Simulation summary

## TiNbN2 in I41/amd, (001) face, 8.6 Å thick
r²SCAN results
vacuum work function: 2.79 eV